* L12 Fe$_3$Ge, Pd dopant on a Ge site, 1 in 8: BLYP (remark: doubtful) total spin magnetic moment of the cell 53.41 Bohr magnetons
* In$_2$Ag$_2$SiSe$_6$ in Cc, Pb dopant on an In site (site 1 of 2), 1 in 8: BLYP (remark: doubtful: the moment doesn't fit the electron count, so bands are partly filled on this k-mesh) total spin magnetic moment of the cell 0.873 Bohr magnetons, maximum local spin moment 0.191 Bohr magnetons
* Zn$_5$Hg$_2$S$_6$Te in R3m, Br dopant on a S site (site 2 of 6), 1 in 18: r2SCAN (remark: doubtful: the moment doesn't fit the electron count, so bands are partly filled on this k-mesh) total spin magnetic moment of the cell 0.556 Bohr magnetons, maximum local spin moment 0.033 Bohr magnetons
* BiY$_3$O$_7$ in P-1, Ge dopant on a Bi site (site 2 of 2), 1 in 4: r2SCAN total spin magnetic moment of the cell 1 Bohr magnetons, maximum local spin moment 0.227 Bohr magnetons
* wolframite-type NbScO$_4$ in P2/c, Ba dopant on a Nb site, 1 in 4: PBEsol+SOC (remark: doubtful) total spin magnetic moment of the cell 1.757 Bohr magnetons, maximum local spin moment 0.398 Bohr magnetons, maximum absolute local orbital moment 0.003 Bohr magnetons
* FeOBr in P2/c, neutral Br interstitial, 24-atom cell: rVV10 (remark: doubtful: the cell, or its vacuum, may be too small for this result) total spin magnetic moment of the cell 0.025 Bohr magnetons
* Na6S2O9 in I4/mmm, neutral S vacancy, 34-atom cell: MS-B86bl total spin magnetic moment of the cell 6 Bohr magnetons, maximum local spin moment 1.259 Bohr magnetons
* TaTe$_4$ in P4/mcc, vanadium dopant on a Ta site, 1 in 8: WC (remark: doubtful: the moment doesn't fit the electron count, so bands are partly filled on this k-mesh) total spin magnetic moment of the cell 1.466 Bohr magnetons, maximum local spin moment 1.314 Bohr magnetons
* high-pressure delta-V$_2$O$_5$, Si dopant on a vanadium site, 1 in 8: r2SCAN total spin magnetic moment of the cell 1 Bohr magnetons, maximum local spin moment 0.730 Bohr magnetons
* ZnIrBa$_2$O$_6$ in Fm-3m, Cl dopant on an O site, 1 in 18: r2SCAN (remark: not the ground state) total spin magnetic moment of the cell 8 Bohr magnetons, maximum local spin moment 1.296 Bohr magnetons
* Cu$_5$Co$_6$Ru$_3$ in P3m1, Au dopant on a Ru site (site 2 of 3), 16.7% Au: r2SCAN (remark: doubtful: the result may have an error that comes from the set-up or the analysis) total spin magnetic moment of the cell 22.42 Bohr magnetons
* Sn$_2$InBr$_5$ in Fmmm, Zn dopant on an In site, 1 in 4: r2SCAN (remark: doubtful) total spin magnetic moment of the cell 1.003 Bohr magnetons